First-principles data

According to HSE, B on Si's site next to Pt on Si's site in diamond cubic Si (Fd-3m) (charge 0, spin 1/2, about C3v symmetry, nucleus: Si with 3 Si at 2.37 to 2.39 Å and 1 Pt at 2.38 Å, 3.9 Å from the atom with the most spin, mean of 3 alike) (remark: the isotropic part lacks core polarization) has a ²⁹Si HFC A$_{xx}$ (principal value of smallest magnitude) of -9.55 MHz, a median-magnitude eigenvalue of A(²⁹Si) of -11.2 MHz and a largest-magnitude principal component of A(²⁹Si) of -19.2 MHz.